Gd3Sc5O12 in Ia-3d; r2SCAN; volume: 13.3 Å³/atom
FePt6Cu2 in P42/mnm; r2SCAN; volume: 14.2 Å³/atom
WCo2 in P63/mmc; r2SCAN; volume: 12.2 Å³/atom
C8H8Cl2N2 in P21/c; r²SCAN+rVV10; volume: 10.9 Å³/atom
K2NbBr2Cl4 in C2/m; r²SCAN+rVV10; volume: 28.1 Å³/atom
LaMgGe2 in I41/amd; r2SCAN; volume: 22.9 Å³/atom
Sc3HfIn in P21/m; r2SCAN; volume: 23.0 Å³/atom
RuRh2Ge4 in C2/m; r2SCAN; volume: 16.9 Å³/atom
Cs3Cd2F7 in I4/mmm; r2SCAN; volume: 19.8 Å³/atom
NaAgCu2Se2 in P-3m1; r2SCAN; volume: 18.8 Å³/atom
Hf2NiAl3 in P63/mmc; r2SCAN; volume: 16.1 Å³/atom
La3Fe13B2 in P6/mmm; r2SCAN; volume: 14.6 Å³/atom